Calculated properties

MoGeSi (I4mm), +2% biaxial strain in the (001) plane, other dimensions held / PBEsol (remark: doubtful) / electronic density of states near the Fermi level (within about 0.2 eV): 0.122 states/eV per atom
CoAl7 (#10), +3% biaxial strain in the (001) plane / PBE / electronic density of states near the Fermi level (within about 0.2 eV): 0.458 states/eV per atom
AgCo2AlO4 (#12) / PBEsol / electronic density of states near the Fermi level (within about 0.2 eV): 0.332 states/eV per atom
TiCrN2 (#166), at 1.5 GPa / PBEsol / electronic density of states near the Fermi level (within about 0.2 eV): 0.311 states/eV per atom / average band velocity magnitude at E_F: 4.936 10⁵ m/s / DOS spin polarization near E_F: -36.79 % / max. atomic spin moment m_s: 2.173 μ_B
CrNbS4 (#187), at 8 GPa / LDA (remark: doubtful) / electronic density of states near the Fermi level (within about 0.2 eV): 0.440 states/eV per atom
KRbCr2O3 (#166), at 3 GPa / LDA / electronic density of states near the Fermi level (within about 0.2 eV): 0.797 states/eV per atom / DOS spin polarization near E_F: 52.17 % / max. atomic spin moment m_s: 3.188 μ_B
TiNb3Li4 (#229), -3% biaxial strain in the (111) plane, other dimensions held / PBE / electronic density of states near the Fermi level (within about 0.2 eV): 0.501 states/eV per atom
Ru, -3% biaxial strain in the (10-10) plane / PBE / electronic density of states near the Fermi level (within about 0.2 eV): 0.771 states/eV per atom / average band velocity magnitude at E_F: 6.926 10⁵ m/s / strain energy E_s: 55.68 meV/atom / direction-averaged in-plane stress σ_ip (positive for tension): -22.57 GPa
MnZn3 (#221) / PBEsol (remark: not the ground state) / electronic density of states near the Fermi level (within about 0.2 eV): 0.538 states/eV per atom / average band velocity magnitude at E_F: 4.917 10⁵ m/s / DOS spin polarization near E_F: -14.92 % / max. atomic spin moment m_s: 2.630 μ_B; vs observed: MnZn3 (α): ordered moment 2.5 μB (for Mn, neutron diffraction)
ordered Zn0.25Mg0.75 (#194) / r2SCAN / electronic density of states near the Fermi level (within about 0.2 eV): 0.300 states/eV per atom
VAl (#123) / r2SCAN / electronic density of states near the Fermi level (within about 0.2 eV): 0.614 states/eV per atom / average band velocity magnitude at E_F: 4.040 10⁵ m/s
antiperovskite Cr3GaN (#221), -1.2% biaxial strain in the (001) plane / PBE / electronic density of states near the Fermi level (within about 0.2 eV): 1.018 states/eV per atom / strain energy E_s: 5.760 meV/atom / direction-averaged in-plane stress σ_ip (positive for tension): -6.896 GPa